Simulation summary

Crystal & Space group & Case & Theory & Remark & Result \\
\hline
intermetallic NbIrCo4 & F-43m & neutral interstitial N atom, 24-site supercell & HSE06 hybrid DFT & - & maximum local spin moment 2.191 Bohr magnetons \\
PuRh2 & Fd-3m & Ni substituting for Rh, 1 in 16 & r2SCAN meta-GGA & doubtful: the cells may be in different spin or electronic states, so their differences needn't come from the stated change & N(E) within ~0.4 eV of E_F 1.387 states/eV per atom; spin polarization near the Fermi level 67.08 %; net spin magnetic moment per cell 38.61 Bohr magnetons; maximum local spin moment 5.161 Bohr magnetons \\
ordered Mg0.4Cd0.6S0.6Se0.4 & Imm2 & (100)-oriented surface, film thickness 8.3 Å & DFT (PBEsol) & - & electron affinity 4.07 eV \\
Han purple (BaCuSi2O6) & I4/mmm & neutral Cu-on-Si antisite defect, 40-site supercell & HSE06 hybrid DFT & doubtful & calculated width of the largest electronic gap close to E_F 1.495 eV \\
Ti2CSb & P63/mmc & - & r2SCAN meta-GGA & - & atomic volume 14.9 Å³ per atom \\
MgCu2SiS2Se2 & Fmm2 & (110)-oriented surface, film thickness 11.0 Å & N12-SX & - & electron affinity 3.90 eV \\
intermetallic SrCu2Al3 & Cmcm & neutral Sr vacancy, 24-atom host supercell, chemical potentials taken from the elemental phases & DFT (PBEsol) & - & formation energy E_f 2.41 eV \\
intermetallic Ni7In3 & C2/m & (010)-oriented surface, film thickness 3.8 Å & r2SCAN meta-GGA & - & E_vac − E_F 4.51 eV \\